{"compound": "AlNaSi", "space_group": "P4/nmm, tetragonal", "system": "neutral Al(Si), calculated in a cell of 24 atoms", "method": "DFT-LDA", "remark": "doubtful", "electronic DOS in a window of about ±0.4 eV centered on the Fermi energy [states/eV per atom]": 0.188}
{"compound": "Mn2NbHf", "space_group": "Fm-3m, cubic", "system": "(110) surface, 6.5 Å thick film", "method": "HSE06 hybrid DFT", "remark": "doubtful", "E_vac − E_F [eV]": 4.32}
{"compound": "GaBa2Se", "space_group": "Cmcm, orthorhombic", "system": "(001) surface, 4.5 Å thick film", "method": "vdW-DF-cx", "electron affinity χ [eV]": 1.14}
{"compound": "PtAgCu5Al", "space_group": "R3m", "system": "(11-20) surface, 8.3 Å film", "method": "r2SCAN meta-GGA", "surface formation energy [J m⁻²]": 1.44}